Calculated properties

| Crystal | Symmetry | Case | Method | Remark | Threshold Xe ion energy for any lasting displacement damage [eV] | Knock-on threshold E$_{th}$ (incident electron energy, any stable defect) [keV] |
|---|---|---|---|---|---|---|
| N$_{2}$OSi$_{2}$ | - | N primary knock-on atom (PKA), sinoite phase, lattice parameters c < b < a, knock-on atom bound to 3 Si, supercell of 200 atoms at 0 K, launched in the [-0.17 1 -0.64] direction, 54° from head-on toward a bonded neighbour, Si atom 1.0 Å ahead and 1.4 Å off the launch line | r2SCAN molecular dynamics | this method missed its lab check in oxides; from the kinematics of one head-on collision with a free atom | 47.1 | 95.7 |
| BN | F$\bar{4}$3m | N primary knock-on atom (PKA), PKA bonded to 4 B, 184-atom supercell, 0 K, recoil along [1 0.08 0.09], 55° from the direction to a bonded neighbor, impact parameter 0.5 Å relative to the N atom 3.6 Å ahead | r2SCAN molecular dynamics | not checked against measurements; from the kinematics of one head-on collision with a free atom | 81.5 | 157 |
| MoS$_{2}$ | - | Mo primary knock-on atom (PKA), 2H phase, S coordination 6, 150 atoms, 0 K, r2SCAN+rVV10 a and c, Miller-Bravais recoil direction [1 -0.71 -0.29 -0.73], 24° from the nearest bond, impact parameter 1.0 Å relative to the S atom 2.2 Å ahead | r2SCAN molecular dynamics | not checked against measurements; from the kinematics of one head-on collision with a free atom | 20.2 | 557 |
| InGaAs2 | - | recoiling As atom, CuAu-ordered zinc blende structure, bonded to 2 Ga and 2 In, 144-atom cell at 0 K, kicked along [0.53 -1 -0.79], 57° from pointing at a bonded neighbour, on a line that passes 1.5 Å from the In atom 4.7 Å ahead | r2SCAN molecular dynamics | not checked against measurements; from the kinematics of one head-on collision with a free atom | 12.3 | 301 |
| S$_{2}$W | - | S primary knock-on atom (PKA), 2H stacking, CN = 3 (W), N = 150 atoms, T = 0 K, lattice from r2SCAN+rVV10, recoil tilted ~3° from [000$\bar{1}$], 128° from the vector to a bonded atom, impact parameter b = 0.2 Å for the W 4.7 Å downrange | r2SCAN molecular dynamics | not checked against measurements; not every stronger kick left damage; from the kinematics of one head-on collision with a free atom | 13.8 | 114 |